formula, space group, case, theory, remark, result
reaction Ru(acac)2(CO)2* → Ru(acac)2(CO)* + CO* on Ru(0001), -, acac: acetylacetonate, rev-vdW-DF2, -, length of the breaking Ru-C bond in the transition state 2.38 Å; modulus of the imaginary harmonic frequency of the transition structure on a rigid slab 62 1/cm; transition-state net Bader charge of the adsorbate -1.10 e; zero-point energy correction to the forward activation energy 0.04 eV
wurtzite AlN, P63mc, "interstitial H next to interstitial N, in its lowest form at each charge", hybrid DFT (HSE06), not checked against measurements, "ΔEf (q = 0) at a hydrostatic volume change ΔV/V0 = -1.5% 238 meV; ΔEf (q = 0) at a hydrostatic volume change ΔV/V0 = +1.5% -232 meV; E_form(ε_biax = -2%) − E_form(ε_biax = 0), (001) plane, q = 0 262 meV; E_form(ε_biax = +2%) − E_form(ε_biax = 0), (001) plane, q = 0 -545 meV; formation enthalpy change of the defect in charge state 0 with uniaxial loading along [100] to -1% strain, preferred orientation 14 meV; formation enthalpy change of the defect in charge state 0 with uniaxial loading along [100] to +1% strain, preferred orientation -108 meV"
a parallel bilayer of BN in Ab Bc stacking, -, "sites lettered from the bottom, anions in capitals", DFT-LDA, not checked against measurements, distance from the top atomic plane of the lower layer to the bottom atomic plane of the upper layer 3.223 Å; change in electrostatic potential from the bottom vacuum to the top vacuum 151.3 mV; wavenumber of the rigid-layer shear mode 37.3 1/cm; layer-breathing mode (LBM) frequency for rigid layers 82.0 1/cm; mean on-site electrostatic potential of the top layer with respect to that of the bottom layer 147.1 mV
SiH4 adsorbed on Mo(110) precovered with 7.1 F per nm², -, 1.12 nm² cell, optB88-vdW//rev-vdW-DF2, "the same calculation in rev-vdW-DF2 missed its lab check on clean surfaces; the layer rearranges into a higher form than its reference, and a lower one may exist; an adsorbed state may be short-lived; it may split as it lands", adsorption energy ΔE_ads (exothermic negative) -1.55 eV; weakening of adsorption relative to the clean surface (positive if weaker) 0.72 eV
substitutional N on the O site in amorphous In-Zn-O (In:Zn = 1:1), -, "first shell of the O site before the defect is introduced: Zn at 1.93 Å, In at 2.11, 2.13 and 2.62 Å", DD-PBE0, "a learned potential made the glass; not checked against measurements, and a related check on crystals missed; one site in one model", Ec − ε(+1/-1) 0.91 eV; ε(+1/-1) − Ev 1.64 eV
orthorhombic Hf0.5Zr0.5O2(100) on amorphous Al2O3, -, Al atom (bonded to 5 O at 1.77 to 1.95 Å; 4.9 Å into the amorphous Al2O3 from the interface) in a stack, HSE06 ΔSCF, atoms' shifts narrowly missed their lab check; one small model of the interface; the alloy is an ordered stand-in; the frozen core made Al's shifts 12% off in test molecules, EB − ⟨EB⟩ for Al 2p (average taken inside the amorphous Al₂O₃) -0.08 eV
reaction CH₂SiH₃(g) + e⁻ → SiH₃⁻(g) + CH₂(g), -, parent molecule: silylmethyl radical, CCSD(T)//ωB97X-D3(BJ), not checked against measurements, thermochemical threshold Eth(0 K) 2.76 eV
reaction RuO4* → RuO3* + O* on Al-terminated RuAl(100) precovered with 2.8 CH3CH(CH2)CH3 per nm², -, A = 1.07 nm², optB88-vdW//rev-vdW-DF2, "the same calculation in rev-vdW-DF2 missed its lab check on clean surfaces' barriers; the barrier may be too high, as the path starts above the reactants' lowest state; no saddle, and the path may rise further", "apparent barrier along the proposed path, referenced to the gas-phase reactant -7.05 eV"
amorphous SiO₂ film with TiN(001) top and bottom electrodes and 1.7 × 10¹⁴ cm⁻² of extra oxygen, -, Si atom (bonded to 5 O at 1.71 to 1.90 Å and 1 N at 1.98 Å; bonded to the added O; 2.1 Å into the amorphous SiO2 from the electrode's outer plane) at interstitial O (2.0 Å into the amorphous SiO2 from the electrode's outer plane) in a stack, r2SCAN ΔSCF, atoms' shifts narrowly missed their lab check; one small model of the interface; the frozen core made Si's shifts 12% too large in test molecules, "ΔBE (Si 2p, same atom, with defect minus without) -0.16 eV"
ZrO2, Pca21, Ag on Zr's site, hybrid DFT (HSE06), -, PL band width W(300 K) for electron capture by the -2 state 0.68 eV
chromium–rhenium neutral-atom pair in isolation, -, "lowest electronic state found, head-on collision, vs. center-of-mass energy", scalar-relativistic CCSD(T), "not checked against measurements; lacks spin-orbit coupling, which matters here", closest-approach distance at 10 eV 1.410 Å; closest-approach distance at 30 eV 1.249 Å
SiCl₃N(C(CH₃)(NCH₃))(CH₃) adsorbed on Co/Si-terminated CoSi(100), -, -, RPBE//rev-vdW-DF2, "the same calculation in rev-vdW-DF2 missed its lab check; a lower, chelated state may have been missed", "adsorption energy ΔE_ads (exothermic negative) 0.61 eV; formation energy referenced to gas-phase CH₄, NH₃, SiH₄, HCl and H₂ 3.55 eV"
elementary step cyclo[CH₂CH₂CHCHCH]* → CpH* + H* over Co(0001), -, -, rev-vdW-DF2, not checked against measurements, reaction energy at infinite separation of the adsorbed species -0.37 eV
NiAl, Pm-3m, Ag on Al's site, PBEsol on r2SCAN geometries, not checked against measurements, "defect formation energy of dissolved Ag, chemical potentials fixed by bulk Ag and bulk Al 1.69 eV"
gaseous Ta((CH3)3CN)(N(CH3)2)3, -, -, ωB97X-D3(BJ), -, electric dipole magnitude 1.52 D
NbOI₂-type NbOBr₂ monolayer, -, relaxed from a polar start, DFT (r2SCAN), the same calculation in r2SCAN+rVV10 missed its lab check, polar displacement of the metals along the metal-oxygen chain axis 0.129 Å
amorphous SiO₂ surface with Si-CH₃ species at an areal density of 4.1 nm⁻², -, "C atom (in C2H4O; bonded to H, O and C, and to C of the surface) of reacted MeCHO (turned into C3H7O (with CH3 from the slab, on Si)), adsorption density 0.69 nm⁻²", r2SCAN on r2SCAN+rVV10 geometries, "one small patch, and a learned potential made the glass; other products may be lower", "ground-state Bader charge of C 0.52 e; atoms-in-molecules (AIM) charge on C with the core vacancy present and its charge counted -0.56 e; number of electrons gained by the adsorbate on core-hole formation from Bader analysis, which overestimates the charge transfer 0.64"
"adsorption system of TiCl₄ on hydroxylated HfO₂(1̄11) (monoclinic phase), 2.3 terminal and 2.3 bridging OH nm^-2", -, "molecular adsorption, coverage 0.76 nm⁻²", rev-vdW-DF2//r2SCAN+rVV10, not checked against measurements; a bond of the surface opens, adsorbate binding energy Eb (more negative = stronger binding) -1.99 eV
Zn/W co-substituted wurtzite AlN with cation-site fractions of 6.25% Zn and 2.08% W, -, "fully relaxed, single Al₄₄Zn₃WN₄₈ SQS, single domain", DFT-LDA, not checked against measurements, elastic modulus C11 377 GPa; elastic modulus C12 143 GPa; elastic modulus C13 114 GPa; elastic modulus C33 337 GPa; elastic modulus C44 107 GPa
splitting of (CH₃)₂NNH₂* into N(CH₃)₂* + NH₂* on the mixed nitrogen/titanium-terminated TiN(100) surface, -, -, RPBE//rev-vdW-DF2, not checked against measurements, reaction energy at infinite separation of the adsorbed species -1.65 eV
InP (F-43m) with Mg on 1.56% of the In sites (3.1×10²⁰ cm⁻³), -, "periodic array of neutral dopants, at the undoped r2SCAN+rVV10 lattice, no spin-orbit coupling", TASK on r2SCAN geometries, not checked against measurements, "Fermi level penetration into the valence band (rigid bands of the pure host, same hole density) 0.116 eV; rigid-band density of states at the Fermi level of the undoped host at the same hole concentration 4e+21 per eV per cm³"
gas-phase reaction BiMe3 + H2O → BiMe2(OH) + CH4, -, -, PBE0-D3(BJ), not checked against measurements, enthalpy change of the reaction at 298 K -32.1 kJ/mol; molar reaction entropy Δ_rS_m at 298 K and 1 bar 2 J/(mol K)
HfSi, Pnma, "(010) surface, axes: 6.9 × 3.8 × 5.2 Å", rev-vdW-DF2, not checked against measurements, surface energy 2.06 J m⁻²
cobalt–rhenium neutral-atom pair in isolation, -, "lowest electronic state located, positive if the negative end points away from Re", scalar-relativistic r2SCAN, -, dipole moment μ at an interatomic distance of 0.3 Å -1.02 D; dipole moment μ at an interatomic distance of 0.35 Å -1.14 D; dipole moment μ at an interatomic distance of 0.4 Å -0.67 D; dipole moment μ at an interatomic distance of 0.45 Å -0.39 D; dipole moment μ at an interatomic distance of 0.5 Å -0.26 D; dipole moment μ at an interatomic distance of 0.6 Å 5.30 D
"C₂H₅(ads) on θ-phase CuAl₂(001), Al termination", -, A = 1.46 nm², RPBE//rev-vdW-DF2, not checked against measurements; the surface itself rearranges, "E_f per adsorbate at 10.3 nm⁻² (average, referenced to CH₄(g) and H₂(g)) 2.85 eV"
α-AlF₃(011̄2) at the pentacoordinated surface site, -, "ligand transfer F* + Si(CH3)4 → CH3* + SiF(CH3)3, which hands CH3 to a top Al atom (originally bonded to 5 F), cell area 1.92 nm²", r2SCAN+rVV10, -, "carbon-aluminum distance in the transition-state geometry, for the bond that forms 2.00 Å; silicon-fluorine distance in the transition-state geometry, for the bond that forms 2.01 Å; silicon-carbon distance in the transition-state geometry, for the bond that breaks 2.66 Å; fluorine-aluminum distance in the transition-state geometry, for the bond that breaks 1.75 Å; lower bound on the imaginary-mode wavenumber of the transition state 125 1/cm"
wurtzite GaN with Er on 16.7% of the cation sites, -, "stress-free, one quasi-random Ga40Er8N48 cell", DFT-LDA, not checked against measurements, a lattice parameter 3.250 Å; c-axis lattice constant 5.200 Å
gaseous MoOF, -, name: fluorooxomolybdenum, binary-encounter-Bethe (BEB) theory on Hartree-Fock orbitals with an ωB97M-V threshold, not checked against measurements; Hartree-Fock's electronic state may differ from DFT's, Maxwellian electron-impact ionization rate coefficient at Te = 2 eV 1.9e-16 m³/s; Maxwellian electron-impact ionization rate coefficient at Te = 3 eV 1.3e-15 m³/s; Maxwellian electron-impact ionization rate coefficient at Te = 5 eV 7.8e-15 m³/s; Maxwellian electron-impact ionization rate coefficient at Te = 10 eV 4e-14 m³/s
polar orthorhombic (Pca21) HfO2 with Sr on 3.12% of the cation sites and compensating vacancies on 1.56% of the O sites, -, "clamped to the polar phase's (001) plane at -2% biaxial strain, in its own lowest orientation, one quasi-random Hf31SrO63 cell", r2SCAN+rVV10, not checked against measurements, shortest pseudocubic lattice parameter 4.922 Å; intermediate-length cell edge in the pseudocubic setting 5.138 Å; longest pseudocubic lattice parameter 5.263 Å
gas-phase dissociative ionization e⁻ + Ni(MeCp) → Ni⁺ + MeCp + 2 e⁻, -, -, CCSD(T)//ωB97X-D3(BJ), not checked against measurements; a large triples correction, thermochemical threshold Eth(0 K) 10.76 eV
GaAs (F-43m) with Si on 3.7% of the As sites (8.1×10²⁰ cm⁻³), -, "periodic array of neutral dopants, at the undoped r2SCAN lattice, no spin-orbit coupling", DFT (r2SCAN), not checked against measurements, penetration of the Fermi level into the valence band 0.249 eV; conduction band edge energy measured from the Fermi level 1.139 eV
gas-phase abstraction Ru(C6H6)(chd) + H → Ru(cyclo[CH2CHCHCHCHCH])(C6H6) + H2, -, "chd: 1,3-cyclohexadiene", transition-state theory with Eckart tunneling on ωB97M-V//ωB97X-D3(BJ), not checked against measurements, log10 of the fraction of collisions leading to reaction at 100 °C (high-pressure limit) -4.6; log10 of the fraction of collisions leading to reaction at 200 °C (high-pressure limit) -4.2; log10 of the fraction of collisions leading to reaction at 300 °C (high-pressure limit) -3.9; log10 of the fraction of collisions leading to reaction at 400 °C (high-pressure limit) -3.7